First-principles data

Task: estimate the r2SCAN result for an O atom (bonded to 4 Zn; 2.88 Å from the defect) at an O vacancy (charge +2; the missing O was bonded to 1 Ga and 3 Zn; nearest metals Zn at 2.3 Å, Zn at 2.4 Å, Zn at 2.5 Å, Ga at 3.1 Å and Zn at 3.4 Å) in amorphous Ga-Zn-O with Ga:Zn = 1:5 (remark: not checked against measurements; a learned potential made the glass; includes a lasting rearrangement of the glass; without the cell's charged background, about 0.2 eV higher per unit of positive charge; with the core hole its sign may differ).
Answer: ΔEB(O 1s, initial state) with respect to the pristine-film O average -0.15 eV and initial-state O 1s core-level shift (CLS) from the same atom's binding energy in the pristine structure 0.29 eV

Task: estimate the r2SCAN result for an O atom (bonded to 4 In; 2.99 Å from the defect) at an O vacancy holding one H (charge +1; as H on metal; the missing O was bonded to 4 In and 1 Zn; nearest metals Zn at 2.1 Å, In at 2.3 Å, In at 2.3 Å, In at 2.5 Å and In at 2.7 Å) in amorphous In-Zn-O with In:Zn = 2:1 (remark: not checked against measurements; a learned potential made the glass; without the cell's charged background, about 0.2 eV higher per unit of positive charge; with the core hole its sign may differ).
Answer: ΔEB(O 1s, initial state) with respect to the pristine-film O average 0.37 eV and initial-state O 1s core-level shift (CLS) from the same atom's binding energy in the pristine structure 0.03 eV

Task: estimate the r2SCAN result for an O atom (bonded to 2 In and 2 Ga; 3.81 Å from the defect) at interstitial H (charge +1; as a hydroxyl; nearest metals In at 2.6 Å, Ga at 2.7 Å, In at 2.7 Å, In at 2.8 Å and In at 2.8 Å) in a-InGaZnO (In:Ga:Zn = 3:1:1) (remark: not checked against measurements; a learned potential made the glass; without the cell's charged background, about 0.2 eV higher per unit of positive charge; with the core hole its sign may differ).
Answer: ΔEB(O 1s, initial state) with respect to the pristine-film O average 0.80 eV and initial-state O 1s core-level shift (CLS) from the same atom's binding energy in the pristine structure 0.10 eV

Task: estimate the r2SCAN result for an O atom (bonded to 2 Ga and 1 Zn; 3.18 Å from the defect) at an O vacancy holding one H (charge +1; as H on metal; the missing O was bonded to 3 Ga; nearest metals Ga at 1.7 Å, Ga at 2.3 Å, Ga at 2.5 Å, Ga at 2.9 Å and Ga at 3.3 Å) in amorphous Ga-Zn-O with Ga:Zn = 5:1 (remark: not checked against measurements; a learned potential made the glass; without the cell's charged background, about 0.2 eV higher per unit of positive charge; with the core hole its sign may differ).
Answer: ΔEB(O 1s, initial state) with respect to the pristine-film O average 0.24 eV and initial-state O 1s core-level shift (CLS) from the same atom's binding energy in the pristine structure 0.29 eV

Q: What does r2SCAN give for an O atom (neighbours Ga at 1.84 Å (which has 5 O), Zn at 1.88 Å (4 O), Zn at 1.94 Å (4 O); 2.76 Å from the defect) at an O vacancy holding one H (charge +1; as H on metal; the missing O was bonded to 1 In, 1 Ga and 1 Zn; nearest metals Zn at 1.9 Å, In at 2.2 Å, In at 3.0 Å, Zn at 3.1 Å and Zn at 3.1 Å) in amorphous In-Ga-Zn oxide (In:Ga:Zn = 2:1:3) (remark: not checked against measurements; a learned potential made the glass; includes a lasting rearrangement of the glass; without the cell's charged background, about 0.2 eV higher per unit of positive charge; with the core hole its sign may differ)?
A: The ΔEB(O 1s, initial state) with respect to the pristine-film O average is -0.89 eV and the initial-state O 1s core-level shift (CLS) from the same atom's binding energy in the pristine structure is -0.94 eV.

Q: What does r2SCAN give for an O atom (bonded to 3 In; 2.80 Å from the defect) at an O vacancy holding one H (charge +1; as H on metal; the missing O was bonded to 2 In and 1 Ga; nearest metals In at 1.9 Å, Ga at 2.0 Å, In at 2.5 Å, In at 3.4 Å and In at 3.4 Å) in amorphous In-Ga-O with In:Ga = 2:1 (remark: not checked against measurements; a learned potential made the glass; without the cell's charged background, about 0.2 eV higher per unit of positive charge; with the core hole its sign may differ)?
A: The ΔEB(O 1s, initial state) with respect to the pristine-film O average is -0.64 eV and the initial-state O 1s core-level shift (CLS) from the same atom's binding energy in the pristine structure is -0.01 eV.

Q: What does r2SCAN give for an O atom (bonded to 2 In and 1 Zn; to 3 In and 1 Zn without the defect; 2.92 Å from the defect) at an O vacancy holding two H (charge +2; as one H on metal and a hydroxyl; the missing O was bonded to 3 In; nearest metals In at 1.9 Å, In at 2.3 Å, In at 2.7 Å, Zn at 3.3 Å and Zn at 3.4 Å) in amorphous In-Zn-O with In:Zn = 1:1 (remark: not checked against measurements; a learned potential made the glass; includes a lasting rearrangement of the glass; without the cell's charged background, about 0.2 eV higher per unit of positive charge; with the core hole its sign may differ)?
A: The ΔEB(O 1s, initial state) with respect to the pristine-film O average is -0.16 eV and the initial-state O 1s core-level shift (CLS) from the same atom's binding energy in the pristine structure is -0.62 eV.

Task: estimate the r2SCAN result for an O atom (bonded to 1 In and 3 Zn; 2.95 Å from the defect) at an O vacancy with one H 2.6 Å away (charge -1; as H on metal; the missing O was bonded to 2 In and 1 Zn; the metals nearest to the vacant site are In at 1.5 Å, In at 1.9 Å, Zn at 3.3 Å, Zn at 3.4 Å and Zn at 3.5 Å) in low-density amorphous InGaZnO4 (5.53 g/cm³) (remark: not checked against measurements; a learned potential made the glass; the structure isn't a minimum in HSE06; metals trap two of the electrons, and in HSE06 such forms are almost never as stable as charge +1; without the cell's charged background, about 0.2 eV higher per unit of positive charge; with the core hole its sign may differ).
Answer: ΔEB(O 1s, initial state) with respect to the pristine-film O average 0.18 eV and initial-state O 1s core-level shift (CLS) from the same atom's binding energy in the pristine structure 0.06 eV